Calculated properties

crystal	space group	system	method	result	expt.
Ag$_{4}$CdGe$_{2}$S$_{7}$	Cc	-	r2SCAN	calculated density 4.78 g/cm³; energy above the convex hull of competing phases 4 meV per atom; cohesion energy 3.29 eV/atom	-
Cl$_{3}$CsMn	R-3m	-	r2SCAN+U+rVV10	calculated density 3.55 g/cm³; energy above the convex hull of competing phases -21 meV per atom	density = 3.49 g/cm³ (Cl3CsMn I (rhombohedral, 9-layer), X-ray density)
C$_{3}$Hf$_{4}$Pd	R-3m	-	r2SCAN	calculated density 12.59 g/cm³; energy above the convex hull of competing phases 57 meV per atom; cohesion energy 7.50 eV/atom; DOS(E$_{F}$) 0.37 per eV per atom	-
Ir$_{3}$NiPr$_{2}$	R-3m	-	r2SCAN	calculated density 13.96 g/cm³; energy above the convex hull of competing phases -7 meV per atom; DOS(E$_{F}$) 0.64 per eV per atom	-
As$_{24}$Cd$_{11}$Tc	C222	-	r2SCAN+rVV10	calculated density 5.87 g/cm³; energy above the convex hull of competing phases 85 meV per atom; cohesion energy 2.69 eV/atom	-
BaPb3Te4	R-3m	-	r2SCAN+rVV10	calculated density 7.25 g/cm³; energy above the convex hull of competing phases 23 meV per atom; cohesion energy 3.57 eV/atom	-
RuSb$_{3}$Zr$_{5}$	P6$_{3}$/mcm	-	r2SCAN	calculated density 7.97 g/cm³; energy above the convex hull of competing phases 81 meV per atom; cohesion energy 5.42 eV/atom; DOS(E$_{F}$) 0.94 per eV per atom	-
HgMg$_{3}$Te$_{4}$	I-42m	-	r2SCAN+rVV10	calculated density 4.83 g/cm³; energy above the convex hull of competing phases 10 meV per atom; cohesion energy 2.83 eV/atom	-
O$_{2}$PbSr	P2$_{1}$/m	-	r2SCAN	calculated density 6.59 g/cm³; energy above the convex hull of competing phases 20 meV per atom; cohesion energy 4.67 eV/atom	-
CrTe$_{26}$Zr$_{27}$	Amm2	-	r2SCAN	calculated density 7.41 g/cm³; energy above the convex hull of competing phases 61 meV per atom; cohesion energy 4.95 eV/atom; DOS(E$_{F}$) 0.15 per eV per atom	-
AuPd$_{6}$Zn	Fm-3m	-	PBEsol	calculated density 12.75 g/cm³; energy above the convex hull of competing phases 11 meV per atom; DOS(E$_{F}$) 1.00 per eV per atom	-
Ag$_{16}$Al$_{8}$Ga$_{8}$OSe$_{31}$	P1	-	r2SCAN	calculated density 5.31 g/cm³; energy above the convex hull of competing phases 35 meV per atom; cohesion energy 3.45 eV/atom	-
Br$_{9}$K$_{2}$Nb$_{3}$	C2/m	-	r2SCAN+rVV10	calculated density 4.41 g/cm³; energy above the convex hull of competing phases -8 meV per atom; cohesion energy 3.86 eV/atom	-
OsIn31P32	P-43m	-	r2SCAN+rVV10	calculated density 4.87 g/cm³; energy above the convex hull of competing phases 45 meV per atom; cohesion energy 3.50 eV/atom; DOS(E$_{F}$) 0.14 per eV per atom	-
CaPb$_{3}$Te$_{4}$	Pm-3m	-	r2SCAN	calculated density 7.07 g/cm³; energy above the convex hull of competing phases 5 meV per atom; cohesion energy 3.31 eV/atom	-
HgMg$_{3}$S$_{4}$	P-43m	-	r2SCAN+rVV10	calculated density 3.59 g/cm³; energy above the convex hull of competing phases 57 meV per atom; cohesion energy 3.59 eV/atom	-
Mg$_{4}$NaP$_{3}$	R-3m	-	r2SCAN	calculated density 2.08 g/cm³; energy above the convex hull of competing phases 35 meV per atom; cohesion energy 3.04 eV/atom	-
Hg2TeO5	Pna21	-	r2SCAN	calculated density 9.27 g/cm³; energy above the convex hull of competing phases 11 meV per atom; cohesion energy 2.91 eV/atom	-
CuO$_{16}$Pt$_{3}$S$_{4}$	P-1	-	r2SCAN	calculated density 5.00 g/cm³; energy above the convex hull of competing phases 22 meV per atom; cohesion energy 4.25 eV/atom	-
InSbSe	Pm	-	r2SCAN+rVV10	calculated density 5.23 g/cm³; energy above the convex hull of competing phases 29 meV per atom; cohesion energy 3.12 eV/atom	-
CaNiGe2	Cmcm	-	r2SCAN	calculated density 5.57 g/cm³; energy above the convex hull of competing phases -12 meV per atom; cohesion energy 4.19 eV/atom; DOS(E$_{F}$) 0.42 per eV per atom	-
BIr$_{2}$	P6$_{3}$/mmc	-	LDA	calculated density 19.02 g/cm³; energy above the convex hull of competing phases 29 meV per atom; DOS(E$_{F}$) 0.59 per eV per atom	-
Hg$_{6}$Tl	R-3	-	r2SCAN+rVV10	calculated density 12.97 g/cm³; energy above the convex hull of competing phases 0 meV per atom; cohesion energy 1.00 eV/atom; DOS(E$_{F}$) 0.18 per eV per atom	-
HfSiO4	I41/amd	-	r2SCAN	calculated density 6.97 g/cm³; energy above the convex hull of competing phases -41 meV per atom; cohesion energy 7.19 eV/atom	density = 7 g/cm³ (hafnon, zircon type)
LaO$_{9}$V$_{3}$	C222$_{1}$	-	r2SCAN	calculated density 3.44 g/cm³; energy above the convex hull of competing phases 34 meV per atom; cohesion energy 6.16 eV/atom	-
B$_{2}$K$_{2}$O$_{6}$Zr	R-3m	-	r2SCAN	calculated density 3.37 g/cm³; energy above the convex hull of competing phases -33 meV per atom; cohesion energy 6.19 eV/atom	-
CuGdKO$_{3}$	P2$_{1}$/m	-	r2SCAN+U+rVV10	calculated density 5.71 g/cm³; energy above the convex hull of competing phases 128 meV per atom	-
AlCuO$_{2}$	R-3m	spin-unpolarized	r2SCAN	calculated density 5.51 g/cm³; cohesion energy 5.30 eV/atom	AlCuO2 (delafossite, R-3m): density = 5.06 g/cm³
Cs2AgTaS4	Fddd	-	r2SCAN	calculated density 4.25 g/cm³; energy above the convex hull of competing phases -14 meV per atom; cohesion energy 4.27 eV/atom	-
Ag$_{3}$Ca$_{2}$Zn	Cm	-	r2SCAN	calculated density 5.80 g/cm³; energy above the convex hull of competing phases -4 meV per atom; cohesion energy 2.67 eV/atom; DOS(E$_{F}$) 0.44 per eV per atom	-
I$_{3}$TeZn$_{2}$	P2$_{1}$/c	-	r2SCAN+D4	calculated density 4.99 g/cm³; energy above the convex hull of competing phases 28 meV per atom	-
perovskite GaLuO$_{3}$	-	-	r2SCAN+U	calculated density 9.12 g/cm³; energy above the convex hull of competing phases 35 meV per atom	GaLuO3 (phase not stated): density = 8.8 g/cm³